Relaxed structures from a DFT study of interstitial Ir in GaAs (F-43m)

They can include metastable forms and reference structures, such as a clean host or a free molecule. Learned potentials proposed many of the starting structures, and made any amorphous part.

A periodic cell (As128Ga128Ir, net moment 1 μB), relaxed in HSE06:
257
Lattice="-11.3671 11.3671 11.3671 11.3671 -11.3671 11.3671 11.3671 11.3671 -11.3671" pbc="T T T"
Ga 11.358 8.549 -8.549
As 12.782 7.142 -7.133
As 9.936 9.955 -7.111
As 7.104 12.791 -7.101
Ga 11.294 5.798 -5.725
Ga 8.479 8.569 -5.692
Ga 11.362 11.369 -5.689
As 7.084 4.275 -4.269
As 9.887 7.169 -4.267
As 7.078 9.973 -4.256
As 7.101 15.628 -4.262
As 12.676 4.58 -4.156
Ga 8.516 5.69 -2.86
Ga 17.1 2.833 -2.831
Ga 2.843 5.684 -2.839
Ga 14.297 5.736 -2.764
Ga 5.679 8.529 -2.839
Ga 11.362 8.532 -2.846
Ga 2.839 11.37 -2.838
Ga 8.524 11.37 -2.84
Ga 5.682 14.209 -2.839
Ga 2.839 17.046 -2.838
Ga 11.324 2.754 -2.724
As 1.424 1.426 -1.424
As 12.798 1.382 -1.353
As 18.495 1.411 -1.404
As 15.657 4.232 -1.4
As 4.264 4.261 -1.419
As 9.93 4.27 -1.419
As 1.421 7.104 -1.419
As 7.102 7.104 -1.421
As 12.794 7.129 -1.405
As 4.259 9.949 -1.416
As 9.946 9.95 -1.418
As 1.417 12.789 -1.417
As 7.105 12.79 -1.419
As 4.261 15.627 -1.416
As 1.422 18.473 -1.422
Ga 0.004 0.008 -0.005
Ga 11.373 -0.03 0.044
Ga 2.843 2.843 0.001
Ga 8.518 2.844 0.004
Ga 14.213 2.832 0.029
Ga 0.001 5.685 0.002
Ga 5.682 5.684 0.001
Ga 11.374 5.683 -0.006
Ga 2.837 8.528 0.003
Ga 8.526 8.523 -0.002
Ga -0.002 11.372 0.009
Ga 5.686 11.367 0.001
Ga 2.837 14.208 0.004
Ga 5.681 17.05 0.002
As 1.424 -1.407 1.411
As 7.103 -1.423 1.421
As 12.795 -1.446 1.445
As 18.467 -1.419 1.418
As -1.414 1.423 1.424
As 4.265 1.422 1.42
As 9.941 1.418 1.424
As 15.64 1.414 1.433
As 1.422 4.263 1.422
As 7.099 4.262 1.425
As 12.786 4.264 1.425
As -1.419 7.105 1.423
As 4.261 7.105 1.421
As 9.949 7.101 1.417
As 15.628 7.104 1.419
As 7.107 9.944 1.421
As 1.427 9.952 1.431
As 4.268 12.79 1.426
As 1.408 15.633 1.411
As 4.258 18.468 1.425
Ga 5.681 -2.843 2.842
Ga 17.042 -2.836 2.837
Ga 2.845 0.002 2.841
Ga 8.521 -0.001 2.845
Ga 14.209 -0.003 2.848
Ga 19.887 0.007 2.836
Ga 0.003 2.843 2.844
Ga 5.68 2.842 2.845
Ga 11.364 2.838 2.842
Ga 17.055 2.842 2.847
Ga -2.838 5.683 2.845
Ga 2.841 5.685 2.842
Ga 8.53 5.678 2.839
Ga 14.209 5.685 2.843
Ga -0.005 8.532 2.846
Ga 5.694 8.514 2.84
Ga 11.369 8.523 2.84
Ga 8.537 11.363 2.836
Ga -0.046 14.219 2.801
Ga 5.709 14.206 2.829
Ga 2.819 17.05 2.838
Ga 11.366 -2.855 2.856
Ga 2.899 11.329 2.857
As 1.32 12.714 4.148
As 4.296 15.649 4.235
As 7.111 -4.259 4.262
As 12.789 -4.268 4.272
As 18.459 -4.252 4.256
As 4.266 -1.419 4.264
As 9.947 -1.42 4.264
As 15.627 -1.418 4.267
As 1.422 1.421 4.262
As 7.104 1.423 4.264
As 12.785 1.42 4.263
As -1.42 4.262 4.265
As 4.26 4.264 4.264
As 9.948 4.26 4.263
As 15.624 4.258 4.261
As 1.418 7.105 4.261
As 7.113 7.096 4.262
As 12.788 7.103 4.263
As -1.456 9.93 4.258
As 4.293 9.923 4.292
As 9.952 9.942 4.262
As 7.122 12.783 4.258
As -1.432 15.644 4.259
Ga 3.038 14.127 5.628
Ga 5.702 -5.678 5.691
Ga 11.369 -5.685 5.69
Ga 17.037 -5.669 5.678
Ga 2.838 -2.835 5.682
Ga 8.529 -2.838 5.686
Ga 14.205 -2.837 5.687
Ga 5.685 0.003 5.685
Ga 11.366 0.001 5.685
Ga 17.034 0.017 5.685
Ga -2.842 2.842 5.685
Ga 2.839 2.842 5.681
Ga 8.526 2.841 5.685
Ga 14.202 2.843 5.684
Ga -0.001 5.684 5.684
Ga 5.688 5.679 5.682
Ga 11.373 5.677 5.683
Ga 17.042 5.675 5.684
Ga -2.86 8.51 5.68
Ga 2.845 8.505 5.693
Ga 8.548 8.505 5.681
Ga 14.208 8.523 5.684
Ga -0.006 11.301 5.686
Ga 5.756 11.326 5.692
Ga -2.886 14.227 5.655
Ir 0.792 13.871 6.329
As 7.122 -7.102 7.106
As 12.79 -7.104 7.108
As 9.95 -4.259 7.106
As 15.623 -4.256 7.108
As 4.284 -4.243 7.101
As 1.417 -1.417 7.102
As 7.115 -1.411 7.105
As 12.786 -1.417 7.108
As -1.422 1.421 7.104
As 4.257 1.421 7.099
As 9.948 1.424 7.106
As 15.619 1.43 7.109
As 1.42 4.263 7.102
As 7.105 4.26 7.104
As 12.787 4.259 7.108
As -1.427 7.101 7.104
As 4.271 7.094 7.109
As 9.959 7.093 7.107
As 15.623 7.096 7.105
As -4.276 9.932 7.103
As 1.424 9.92 7.111
As 7.145 9.911 7.117
As 4.37 12.74 7.118
As -1.51 12.776 7.066
Ga 11.37 -8.523 8.526
Ga 8.534 -5.677 8.529
Ga 5.699 -2.826 8.526
Ga 11.368 -2.839 8.529
Ga 2.841 0.001 8.523
Ga 8.532 0.005 8.529
Ga -0.001 2.842 8.521
Ga 5.675 2.841 8.517
Ga 11.364 2.844 8.529
Ga -2.845 5.681 8.526
Ga 2.842 5.678 8.525
Ga 8.523 5.685 8.524
Ga -5.695 8.518 8.526
Ga 0.004 8.504 8.53
Ga 5.68 8.526 8.532
Ga 11.372 8.525 8.525
Ga -2.848 11.315 8.549
Ga -8.525 11.367 8.525
Ga 2.823 11.401 8.494
Ga 8.54 11.361 8.53
Ga -5.685 14.208 8.523
As 9.95 -7.103 9.948
As 7.106 -4.262 9.947
As 4.262 -1.418 9.945
As 1.418 1.421 9.941
As 7.09 1.42 9.933
As -1.419 4.263 9.942
As 4.26 4.26 9.944
As 9.939 4.265 9.945
As -4.267 7.102 9.947
As 7.102 7.105 9.946
As -7.107 9.945 9.947
As 9.955 9.944 9.95
As 4.248 9.96 9.928
As -4.256 12.786 9.939
As 9.949 -1.42 9.952
As 1.425 7.095 9.952
As -1.404 9.928 9.962
Ga 8.497 2.847 11.347
Ga 8.537 -8.524 11.376
Ga 5.694 -5.686 11.376
Ga 2.841 -2.822 11.382
Ga 8.525 -2.842 11.37
Ga 0.002 0.003 11.367
Ga 5.679 0.001 11.364
Ga -2.835 2.842 11.362
Ga 2.836 2.841 11.361
Ga 0 5.679 11.37
Ga 5.676 5.686 11.362
Ga 11.359 5.693 11.362
Ga -8.526 8.525 11.368
Ga -2.845 8.517 11.372
Ga 2.846 8.529 11.359
Ga 8.522 8.528 11.364
Ga -5.682 11.367 11.364
Ga 5.678 11.36 11.361
As 7.112 -7.106 12.794
As 1.419 -1.41 12.798
As 7.097 -1.424 12.785
As -1.416 1.423 12.786
As 4.252 1.42 12.78
As 9.907 1.425 12.758
As -4.25 4.265 12.78
As 1.421 4.261 12.788
As 7.091 4.269 12.779
As -1.419 7.101 12.791
As 4.258 7.108 12.783
As 9.937 7.11 12.784
Ga 5.68 -2.845 14.208
Ga 2.842 0.005 14.216
Ga 8.511 0.005 14.202
Ga 0.003 2.842 14.21
Ga 5.665 2.847 14.192
Ga -2.837 5.682 14.211
Ga 2.838 5.687 14.206
Ga 8.513 5.685 14.205
As 7.092 -4.276 15.628
As 4.261 -1.424 15.631
As 1.422 1.424 15.634
As 7.077 1.424 15.608
As -1.416 4.263 15.631
As 4.257 4.268 15.626
Ga 5.68 0.001 17.049
Ga -2.831 2.839 17.049
Ga 0.003 -0.002 17.05
Ga 2.842 2.846 17.051
As 1.423 -1.421 18.471
As -1.415 1.419 18.473
As 4.261 1.421 18.471

A periodic cell (As128Ga128Ir, charge -1), relaxed in HSE06:
257
Lattice="-11.3671 11.3671 11.3671 11.3671 -11.3671 11.3671 11.3671 11.3671 -11.3671" pbc="T T T"
As 9.966 12.761 -9.953
As 7.105 7.105 -7.104
As 9.95 9.943 -7.109
As 7.106 12.785 -7.108
Ga 5.689 5.685 -5.684
Ga 11.352 5.694 -5.688
Ga 8.523 8.532 -5.688
Ga 14.189 8.542 -5.686
Ga 5.684 11.372 -5.686
Ga 11.359 11.371 -5.688
Ga 8.521 14.206 -5.687
Ga 5.687 17.044 -5.682
As 12.761 4.278 -4.266
As 4.271 7.111 -4.266
As 9.937 7.112 -4.263
As 7.104 9.952 -4.264
As 4.263 12.789 -4.262
As 7.104 15.624 -4.261
Ga 14.169 5.716 -2.851
Ga 5.683 2.842 -2.84
Ga 11.366 2.839 -2.839
Ga 2.854 5.692 -2.843
Ga 8.526 5.678 -2.846
Ga 5.688 8.528 -2.843
Ga 11.353 8.538 -2.843
Ga 2.845 11.369 -2.839
Ga 8.52 11.374 -2.841
Ga 5.677 14.213 -2.838
Ga 16.958 2.883 -2.73
As 1.439 1.388 -1.381
As 7.103 1.42 -1.419
As 12.776 1.414 -1.409
As 18.413 1.465 -1.365
As 4.261 4.26 -1.419
As 9.944 4.259 -1.418
As 15.544 4.318 -1.385
As 1.424 7.103 -1.42
As 7.103 7.093 -1.43
As 12.764 7.123 -1.415
As 4.267 9.945 -1.419
As 9.939 9.953 -1.421
As 7.099 12.791 -1.418
As 4.252 15.636 -1.427
Ga 5.683 -0.003 0.002
Ga 11.354 0.001 0.008
Ga 17.063 -0.026 0.027
Ga 2.849 2.829 0.008
Ga 8.522 2.84 0.003
Ga 14.181 2.843 0.019
Ga 19.905 2.825 0.022
Ga 0.013 5.68 0.013
Ga 5.68 5.681 -0.001
Ga 11.361 5.683 0.006
Ga 2.842 8.524 0
Ga 8.52 8.513 -0.013
Ga 5.686 11.365 0.007
Ga 2.824 14.211 -0.017
Ga 8.525 14.205 0.004
Ga 0.006 17.059 0.008
Ga 5.677 17.053 -0.007
Ga 2.833 19.883 0.009
As 7.103 -1.421 1.423
As 12.785 -1.419 1.422
As 4.271 1.419 1.43
As 9.938 1.421 1.432
As 15.626 1.419 1.419
As 1.43 4.256 1.429
As 7.102 4.261 1.422
As 12.77 4.264 1.441
As 4.264 7.104 1.422
As 9.943 7.104 1.422
As 1.4 9.943 1.405
As 7.119 9.933 1.41
As 4.236 12.791 1.392
As 1.422 15.629 1.424
As 7.094 15.632 1.408
As 4.262 18.465 1.427
As 1.41 21.315 1.411
Ga 5.677 -2.839 2.842
Ga 11.367 -2.839 2.843
Ga 2.829 -0.003 2.83
Ga 8.521 -0.004 2.849
Ga 14.207 0.005 2.842
Ga 19.894 -0.003 2.834
Ga -0.004 2.828 2.834
Ga 5.686 2.84 2.848
Ga 17.051 2.837 2.839
Ga 2.844 5.68 2.845
Ga 8.519 5.685 2.843
Ga 14.211 5.679 2.847
Ga -0.005 8.521 2.842
Ga 5.683 8.534 2.841
Ga 11.383 8.509 2.844
Ga 8.609 11.296 2.827
Ga -2.841 11.37 2.846
Ga 2.805 11.383 2.812
Ga -0.014 14.214 2.833
Ga 5.675 14.19 2.815
Ga 0.007 19.884 2.833
Ga 11.352 2.846 2.858
Ga 2.855 17.033 2.858
As 7.074 12.664 4.091
As 4.188 9.93 4.217
As 7.092 -4.256 4.266
As 12.803 -4.251 4.26
As 4.252 -1.416 4.257
As 9.946 -1.424 4.268
As 15.637 -1.415 4.256
As 1.42 1.42 4.262
As 7.104 1.419 4.269
As 12.784 1.422 4.266
As -1.428 4.254 4.255
As 4.265 4.262 4.267
As 9.937 4.271 4.274
As 15.633 4.257 4.263
As -4.265 7.103 4.264
As 1.408 7.09 4.262
As 7.102 7.106 4.263
As 12.798 7.095 4.271
As -1.423 9.943 4.266
As 9.986 9.914 4.292
As -4.262 12.788 4.266
As 1.396 12.794 4.253
As -1.43 15.639 4.254
As 4.279 15.608 4.282
As 1.422 18.467 4.262
Ga 5.666 -5.662 5.708
Ga 11.391 -5.665 5.689
Ga 8.524 -2.848 5.687
Ga 14.221 -2.831 5.68
Ga 5.678 -0.005 5.68
Ga 11.367 0 5.687
Ga 2.84 2.839 5.682
Ga 8.519 2.844 5.688
Ga 14.207 2.842 5.686
Ga -0.012 5.671 5.679
Ga 5.683 5.686 5.688
Ga 11.363 5.69 5.698
Ga -2.845 8.522 5.685
Ga 2.821 8.514 5.683
Ga 8.54 8.497 5.7
Ga 5.607 11.263 5.656
Ga -5.684 11.367 5.685
Ga -0.002 11.365 5.686
Ga -2.841 14.213 5.678
Ga 2.808 14.212 5.687
Ir 6.602 13.509 6.345
As 12.808 -7.097 7.107
As 9.957 -4.26 7.11
As 4.232 -4.234 7.103
As 1.408 -1.409 7.105
As 7.099 -1.425 7.102
As 12.795 -1.417 7.105
As -1.425 1.424 7.104
As 4.264 1.42 7.102
As 9.942 1.421 7.102
As 1.417 4.259 7.102
As 7.105 4.266 7.109
As 12.787 4.262 7.105
As -7.095 7.095 7.106
As -1.428 7.095 7.104
As 4.259 7.105 7.107
As 9.968 7.109 7.133
As -4.264 9.945 7.105
As 1.41 9.937 7.112
As 7.049 9.876 7.066
As 12.809 9.904 7.138
As -7.101 12.784 7.11
As -1.423 12.79 7.102
As 4.154 12.791 7.136
As -4.263 15.626 7.103
As 7.039 -6.966 7.234
Ga 7.963 12.002 7.882
Ga 5.685 -2.85 8.528
Ga 11.375 -2.836 8.525
Ga 2.847 -0.004 8.521
Ga 8.52 -0.002 8.519
Ga 0.001 2.839 8.524
Ga 5.684 2.844 8.521
Ga 11.359 2.845 8.522
Ga -2.845 5.677 8.528
Ga 2.839 5.683 8.52
Ga 8.527 5.69 8.529
Ga 14.196 5.695 8.528
Ga -5.684 8.525 8.527
Ga -0.012 8.519 8.525
Ga -8.521 11.36 8.533
Ga -2.845 11.371 8.522
Ga 11.439 -8.534 8.564
Ga 8.59 -5.687 8.581
Ga 5.696 8.491 8.556
Ga 11.303 8.59 8.615
Ga 2.833 11.324 8.57
As 9.797 10.101 9.792
As 4.266 -1.424 9.947
As 9.939 -1.422 9.94
As 1.432 1.421 9.938
As 7.104 1.421 9.941
As 12.776 1.42 9.935
As -1.42 4.257 9.948
As 4.27 4.269 9.941
As 9.95 4.266 9.95
As -4.264 7.104 9.944
As 1.418 7.103 9.945
As 12.777 7.114 9.945
As -1.427 9.95 9.943
As 9.981 -7.134 9.973
As 7.117 -4.259 9.955
As 7.132 7.104 9.976
As -7.102 9.937 9.955
As 4.276 9.924 9.968
Ga 8.616 8.594 11.299
Ga 11.303 11.278 11.302
Ga 5.68 -5.676 11.365
Ga 2.842 -2.841 11.369
Ga 8.52 -2.833 11.375
Ga 0.013 0.001 11.356
Ga 5.689 0 11.364
Ga 11.354 0.001 11.356
Ga 2.854 2.845 11.356
Ga 8.524 2.845 11.361
Ga 0 5.683 11.365
Ga 5.696 5.686 11.367
Ga -2.847 8.534 11.359
Ga 2.84 8.516 11.377
As 7.102 -7.104 12.785
As 4.263 -4.259 12.795
As 9.943 -4.264 12.787
As 1.424 -1.421 12.789
As 7.103 -1.415 12.797
As -1.403 1.415 12.777
As 4.271 1.423 12.781
As 9.938 1.421 12.782
As 1.437 4.265 12.776
As 7.106 4.261 12.789
As -1.422 7.12 12.773
As 4.269 7.101 12.792
As 9.943 7.117 12.775
As 7.131 9.921 12.785
Ga 8.519 -5.685 14.207
Ga 5.68 -2.838 14.215
Ga 2.854 0.002 14.201
Ga 0.023 2.837 14.191
Ga 5.689 2.841 14.208
Ga -2.87 5.717 14.176
Ga 2.85 5.683 14.209
Ga 8.527 5.698 14.195
Ga 5.696 8.528 14.204
As -1.371 4.345 15.549
As 4.261 -1.42 15.635
As 1.44 1.418 15.622
As 4.269 4.262 15.63
Ga -2.623 2.882 16.962
Ga 2.851 -2.851 17.063
Ga 0.076 -0.043 17.059
Ga 2.852 2.84 17.052
As -1.26 1.466 18.421

A periodic cell (As128Ga128Ir, charge +1), relaxed in DD-r2SCAN (8.6% exact exchange):
257
Lattice="-11.3152 11.3152 11.3152 11.3152 -11.3152 11.3152 11.3152 11.3152 -11.3152" pbc="T T T"
Ga 11.315 8.487 -8.485
As 9.892 9.896 -7.074
Ga 8.482 8.482 -5.658
Ga 11.298 11.305 -5.655
Ga 5.65 16.971 -5.652
Ga 8.465 14.133 -5.649
As 9.928 7.078 -4.269
As 4.246 7.068 -4.243
As 7.07 9.9 -4.242
As 4.242 12.721 -4.235
As 9.893 12.728 -4.241
As 7.061 15.554 -4.235
As 4.241 18.387 -4.239
Ga 8.539 5.644 -2.872
Ga 16.972 2.837 -2.824
Ga 14.15 5.658 -2.837
Ga 5.661 8.478 -2.832
Ga 11.325 8.488 -2.834
Ga 2.829 11.307 -2.821
Ga 8.482 11.311 -2.825
Ga 5.65 14.137 -2.82
Ga 2.83 16.974 -2.824
As 7.142 7.072 -1.477
As 1.423 1.429 -1.4
As 4.254 4.241 -1.428
As 9.925 4.235 -1.43
As 15.558 4.247 -1.415
As 12.741 7.075 -1.424
As 4.239 9.878 -1.397
As 9.912 9.906 -1.418
As 1.417 12.724 -1.409
As 7.067 12.719 -1.405
As 4.241 15.557 -1.41
As 1.413 18.388 -1.414
Ga 5.76 5.627 -0.096
Ga 0.004 0.006 0.002
Ga 16.972 0.004 0.008
Ga 2.857 2.839 0.01
Ga 8.52 2.809 -0.019
Ga 14.151 2.824 -0.005
Ga 19.787 2.827 -0.002
Ga 11.34 5.647 -0.018
Ga 16.966 5.661 -0.001
Ga 2.733 8.506 -0.008
Ga 8.515 8.47 -0.013
Ga 5.652 11.303 0.012
Ga 2.829 14.144 0.002
Ga 8.479 14.141 0.007
Ga 0.008 16.975 0.009
Ga 5.651 16.972 0.007
As 4.442 7.209 1.206
As 1.412 -1.412 1.415
As 18.385 -1.416 1.415
As 4.254 1.401 1.413
As 9.925 1.399 1.406
As 15.558 1.414 1.419
As 21.2 1.409 1.409
As 1.379 4.233 1.405
As 7.112 4.22 1.391
As 12.742 4.239 1.41
As 18.375 4.241 1.413
As 9.936 7.069 1.397
As 1.381 9.916 1.444
As 7.128 9.915 1.413
As 4.244 12.729 1.417
As 1.419 15.557 1.419
As -1.412 18.388 1.417
Ga 16.973 -2.832 2.83
Ga 2.831 -0.006 2.828
Ga 8.538 -0.044 2.816
Ga 14.15 -0.008 2.83
Ga 19.793 -0.004 2.832
Ga 5.76 2.733 2.798
Ga -0.044 2.821 2.837
Ga 11.34 2.81 2.818
Ga 16.966 2.828 2.832
Ga 8.554 5.618 2.789
Ga 14.148 5.657 2.828
Ga -0.088 8.528 2.828
Ga 11.33 8.486 2.829
Ga 5.647 8.619 2.848
Ga 2.812 11.346 2.835
Ga 8.515 11.338 2.84
Ga 5.66 14.145 2.832
Ga -0.01 14.152 2.825
Ga -2.83 16.975 2.829
Ga 2.835 16.973 2.827
Ga 2.569 5.708 2.882
Ir 4.853 6.112 3.282
As 4.246 -1.414 4.24
As 9.928 -1.44 4.249
As 15.56 -1.421 4.245
As 1.386 1.402 4.227
As 7.142 1.352 4.243
As 12.741 1.404 4.247
As 18.377 1.409 4.244
As -1.447 4.24 4.248
As 9.936 4.226 4.241
As 15.556 4.241 4.248
As 7.119 7.028 4.199
As 12.738 7.074 4.245
As 9.907 9.898 4.242
As 1.398 12.743 4.248
As 7.079 12.735 4.246
As -1.416 15.563 4.241
As 4.246 15.558 4.242
As -4.246 18.384 4.244
As 1.424 18.39 4.233
As 1.269 7.131 4.303
As -1.459 9.933 4.258
As 4.219 9.954 4.271
As 4.442 4.035 4.38
Ga 5.662 -0.003 5.649
Ga 8.515 2.815 5.641
Ga 2.83 8.472 5.643
Ga 0.016 16.972 5.64
Ga 5.658 -5.657 5.655
Ga 11.314 -5.657 5.658
Ga 2.831 -2.828 5.654
Ga 8.482 -2.83 5.653
Ga 14.146 -2.833 5.658
Ga 11.325 -0.006 5.659
Ga 16.968 -0.005 5.659
Ga 2.733 2.821 5.678
Ga 14.145 2.824 5.663
Ga -0.088 5.657 5.699
Ga 11.33 5.657 5.658
Ga -2.855 8.492 5.663
Ga 8.492 8.509 5.68
Ga -0.003 11.316 5.663
Ga 5.658 11.347 5.675
Ga -2.826 14.141 5.652
Ga 2.83 14.149 5.655
Ga -5.655 16.967 5.657
Ga 5.647 5.676 5.79
As 4.239 1.432 7.049
As 7.07 -7.071 7.07
As 12.727 -7.072 7.074
As 4.245 -4.241 7.066
As 9.892 -4.245 7.067
As 1.418 -1.409 7.066
As 7.07 -1.413 7.071
As 12.733 -1.421 7.078
As 9.912 1.411 7.077
As 7.128 4.242 7.086
As 12.734 4.242 7.078
As 1.381 4.272 7.088
As -1.459 7.087 7.105
As 4.219 7.099 7.125
As 9.907 7.071 7.07
As -4.257 9.905 7.077
As 1.418 9.895 7.067
As 7.059 9.907 7.078
As -1.414 12.73 7.072
As 4.238 12.743 7.082
As -4.234 15.555 7.066
As 1.42 15.561 7.065
Ga 11.319 -8.485 8.492
Ga 8.477 -5.654 8.483
Ga 14.146 -5.659 8.481
Ga 5.653 -2.827 8.481
Ga 11.298 -2.826 8.476
Ga 2.829 0.007 8.479
Ga 8.482 0.003 8.483
Ga -0.016 2.827 8.496
Ga 5.652 2.841 8.475
Ga 11.322 2.828 8.491
Ga -2.855 5.653 8.507
Ga 2.812 5.663 8.518
Ga 8.515 5.669 8.51
Ga -5.664 8.486 8.49
Ga -0.003 8.491 8.488
Ga 5.658 8.504 8.519
Ga 11.32 8.495 8.488
Ga -8.482 11.324 8.495
Ga -2.827 11.31 8.482
Ga 2.828 11.312 8.484
Ga 8.49 11.318 8.49
Ga -5.646 14.134 8.476
Ga 0.015 14.137 8.476
As 9.885 -7.078 9.896
As 12.7 -4.259 9.888
As 7.062 -4.242 9.896
As 4.242 -1.407 9.893
As 9.893 -1.412 9.9
As 1.417 1.42 9.896
As 7.067 1.423 9.89
As -1.426 4.242 9.908
As 4.244 4.246 9.901
As 9.915 4.241 9.913
As -4.257 7.073 9.912
As 1.398 7.077 9.915
As 7.079 7.075 9.907
As -7.074 9.9 9.903
As -1.414 9.9 9.901
As 4.238 9.911 9.915
As 9.904 9.905 9.902
As -4.235 12.724 9.895
As 1.422 12.725 9.897
As 7.065 12.727 9.898
Ga 11.271 -5.65 11.307
Ga 2.83 -2.824 11.311
Ga 8.465 -2.82 11.305
Ga 0.007 0.004 11.314
Ga 5.65 0.009 11.308
Ga 11.299 0.009 11.314
Ga 2.829 2.83 11.315
Ga 8.479 2.835 11.312
Ga -0.01 5.654 11.324
Ga 5.66 5.66 11.317
Ga -8.489 8.488 11.316
Ga -2.826 8.48 11.313
Ga 2.83 8.483 11.321
Ga 8.492 8.491 11.321
Ga -5.646 11.305 11.306
Ga 0.015 11.304 11.308
As 4.241 -4.239 12.728
As 9.868 -4.239 12.727
As 1.419 -1.409 12.729
As 7.061 -1.406 12.725
As -1.401 1.426 12.727
As 4.241 1.419 12.729
As 9.889 1.421 12.729
As -4.245 4.243 12.733
As 1.419 4.247 12.728
As 7.07 4.246 12.73
As -7.074 7.074 12.729
As -1.416 7.07 12.734
As 4.246 7.071 12.73
As -4.234 9.895 12.727
As 1.42 9.894 12.732
Ga 8.46 -5.657 14.145
Ga 5.65 -2.823 14.142
Ga 2.83 0.005 14.145
Ga 8.46 0.02 14.14
Ga 0.008 2.837 14.147
Ga 5.651 2.835 14.143
Ga -2.83 5.657 14.146
Ga 2.835 5.655 14.144
Ga -5.655 8.486 14.139
Ga 0.016 8.469 14.144
As 7.058 -4.241 15.561
As 4.24 -1.411 15.559
As 1.413 1.415 15.56
As 7.058 1.425 15.559
As -1.413 4.245 15.559
As 4.241 4.243 15.561
As -4.246 7.072 15.556
As 1.424 7.062 15.562
Ga 2.833 -2.824 16.978
Ga 0.005 0.001 16.981
Ga 5.652 0.003 16.972
Ga -2.823 2.834 16.977
Ga 2.826 2.829 16.974
As 1.421 -1.408 18.394
As -1.412 1.416 18.391
As 4.241 1.416 18.386
